Computed values

OH-terminated amorphous SiO₂ (4.1 OH/nm²), reaction O-H* + SiH3(NSi2H6) → O-SiH2(NSi2H6)* + H2 (first ligand exchange), 1.45 nm² surface cell by ωB97M-V//r2SCAN+rVV10 (remark: r2SCAN+rVV10 missed its lab check on barriers; one patch of a glass that a learned potential made) -> Ea from the adsorbed state 1.74 eV, transition-state energy relative to the separated reactants 0.96 eV, Ea,rev (from adsorbed products) 2.39 eV, overall reaction barrier, maximum energy rise from any state to a subsequent state, including product desorption 1.74 eV
bare TiN(100) surface, reaction [CH3O]* + Ru(tmm)(CO)3 → [CH3O]Ru(tmm)(CO)2* + CO (Ru(tmm)(CO)3 = tricarbonyl(trimethylenemethane)ruthenium) at a full inhibitor layer of trimethoxy(propyl)silane (bound by Si(nPr)(OMe)3 → SiC5H13O2* + CH3O*; 1.7 per nm²), 1.78 nm² supercell by rev-vdW-DF2//r2SCAN+rVV10 (remark: not checked against measurements; from a constrained structure, not a true saddle; its electronic state is in doubt; the constraint may raise the top) -> activation barrier relative to the adsorbed state 2.49 eV
clean C54-TiSi₂(001), reaction Hf(OiPr)4 → C12H27HfO4* + H* (by C-H scission; Hf(OiPr)4 = tetraisopropoxohafnium), 1.57 nm² supercell by optB88-vdW//r2SCAN+rVV10 (remark: r2SCAN+rVV10 missed its lab check on barriers; includes a rearrangement of the surface; the slab has a lower form) -> activation barrier relative to the adsorbed state 1.11 eV
bare Mo(110), reaction MoO2(acac)2 → C10H13MoO6* + H* (by C-H scission; MoO2(acac)2 = bis(acetylacetonato)dioxomolybdenum) at a full inhibitor layer of bis(dimethylamino)dimethylsilane (bound by SiMe2(NMe2)2 → SiC6H17N2* + ½ H2; 2.0 per nm²), 1.54 nm² cell by r2SCAN+rVV10 (remark: not checked against measurements; the adsorbed precursor is ionized, so this holds only at about one per cell; the inhibitors move aside, over an unknown barrier) -> activation barrier relative to the adsorbed state 1.04 eV
Si(100)-(2×1), with one H on each dimer atom, etch step (*Si)2(*SiH)CH + HCl(g) → (*Si)2CH2 + *SiHCl (HCl breaking the C-Si dimer bond; C in place of the reacting Si atom), 1.18 nm² cell by HSE06-D3(BJ)//r2SCAN+rVV10 (remark: r2SCAN+rVV10 missed its lab check on barriers) -> Ea (from the adsorbed state) 1.79 eV, transition-state energy relative to the separated reactants 1.51 eV, ΔE‡_rev 3.39 eV, overall forward barrier (maximum energy rise between any two states in reaction order) 1.79 eV
clean Si(001)-2×1, strained by −3.0% in its plane, with its top layer of Sb, reaction 2 Sb (top layer) → Sb2(g) + a dimer vacancy (desorption of a group V dimer) at the two atoms of one dimer (bare Sb and bare Sb), 2.22 nm² surface cell by RPBE//r2SCAN+rVV10 (remark: not checked against measurements; for the first to leave a perfect terrace) -> E_act 2.20 eV, Ea,rev (from adsorbed products) 0.34 eV, overall reaction barrier, maximum energy rise from any state to a subsequent state, including product desorption 2.20 eV
amorphous Si3N4 with 4.3 NH2 and 4.3 NH per nm², reaction N-H* + Hf(NEtMe)4 → N-Hf(NEtMe)3* + HNEtMe (Hf(NEtMe)4 = tetrakis(ethylmethylamido)hafnium) at a full inhibitor layer of acetic acid (bound by AcOH + NH2* → C2H3O2* + NH3; 4.3 per nm²), less one molecule per cell,, 1.16 nm² cell by rev-vdW-DF2//r2SCAN+rVV10 (remark: not checked against measurements; crowded by its periodic images; its edge-sharing tetrahedra may be unusually reactive; one patch of a glass that a learned potential made; the slab has a lower form) -> activation barrier relative to the adsorbed state 1.29 eV
H-covered 4H-SiC(000-1) with bilayer steps, reaction H* + H* → H2(g) (recombinative desorption) at two neighbouring atoms of a step's edge (Si-H and Si-H), 2.62 nm² cell by ωB97M-V//r2SCAN+rVV10 (remark: r2SCAN+rVV10 missed its lab check on barriers; a spin crossing wasn't calculated) -> E_act 3.66 eV, Ea,rev (from adsorbed products) 0.07 eV, overall reaction barrier, maximum energy rise from any state to a subsequent state, including product desorption 3.66 eV
a-HfO₂ with a surface OH coverage of 6.7 per nm², reaction O-H* + butanal → O-(butanal·H)*, 1.19 nm² supercell by rev-vdW-DF2//r2SCAN+rVV10 (remark: r2SCAN+rVV10 missed its lab check on barriers; one patch of a glass that a learned potential made; other bonds change too) -> activation barrier relative to the adsorbed state 0.60 eV, transition-state energy relative to the separated reactants -0.41 eV
Si0.5Ge0.5(100)-(2×1), with one H on each dimer atom, etch step H(g) → H (on its neighbour Si), with the surface's Ge-Si parted (the first reaction of H• near the Ge-Si dimer bond of (*Si)2(*SiH)GeH), at a site where one Si atom starts bonded to H at 1.49, Ge at 2.38, Ge at 2.39, Ge at 2.44 Å, 1.22 nm² cell by r2SCAN+rVV10 (remark: this method missed its lab check on barriers; another bond may react more easily; no saddle was found; one random arrangement of the alloy; semilocal DFT tends to lower or remove radicals' barriers) -> activation barrier relative to the initial state 0.00 eV
otherwise Cl-covered Ge(001)-2×1, reaction H* + H* → H2(g) (recombinative desorption) at the two atoms of one dimer (Ge-H and Sn-H), 2.56 nm² cell by RPBE//r2SCAN+rVV10 (remark: r2SCAN+rVV10 missed its lab check on barriers; the surface rearranged as it relaxed) -> E_act 1.49 eV, Ea,rev (from adsorbed products) 1.07 eV
H-covered Ge(110), reaction PH3(g) + H* → PH2* + H2(g) (exchange with a surface group; the two bonds swap partners) at a surface Ge atom, 1.36 nm² cell by ωB97M-V//r2SCAN+rVV10 with a CCSD(T) cluster correction (remark: not checked against measurements) -> Ea from the adsorbed state 2.52 eV, transition-state energy relative to the separated reactants 2.35 eV, Ea,rev (from adsorbed products) 2.67 eV, overall reaction barrier, maximum energy rise from any state to a subsequent state, including product desorption 2.52 eV